Formula & Symmetry & System & Theory & EA [eV] \\
\hline
strontium zinc platinum oxide Sr$_3$ZnPtO$_6$ & R$\bar{3}$c, rhombohedral & (10$\bar{1}$1) surface plane, O-terminated, with SrZn beneath, from the bulk band edges & DFT-HSE06 & 0.52 \\
barium nickel vanadium oxide BaNi$_2$V$_2$O$_8$ & R$\bar{3}$, rhombohedral & (0001) surface plane, terminated by half a plane of Ba, with O beneath, from the bulk band edges & DFT-HSE06 & 1.65 \\
potassium magnesium phosphide KMgP & P4/nmm, tetragonal & (101) surface plane, K-terminated, with Mg beneath, from the bulk band edges & DFT-r2SCAN & 0.51 \\
HfO$_6$Si$_2$(100) & C2/c, monoclinic & terminated by 2 O, with Si and O beneath, from the bulk band edges & DFT-HSE06 & 2.21 \\
zinc indium gallium oxide Zn$_4$InGaO$_7$ & P6$_3$/mmc, hexagonal & (0001) surface plane, terminated by half a plane of GaO, with O beneath, from the bulk band edges & DFT-r2SCAN & 4.73 \\
RuGa$_3$ intermetallic & P4$_2$/mnm, tetragonal & (100) surface plane, terminated by half a plane of Ga, with RuGa$_2$ beneath, from the bulk band edges & DFT-HSE06 & 4.04 \\
rubidium indium sulfide RbInS$_2$ & C2/c, monoclinic & (111) surface plane, In-terminated, with 2 Rb beneath, from the bulk band edges & DFT-HSE06 & 2.05 \\
BaTaF7 & Pa-3 & (100) surface, ending in F over F, F (out of TaF), F, Ta (out of TaF) and F, from the bulk band edges & DFT-r2SCAN & 4.45 \\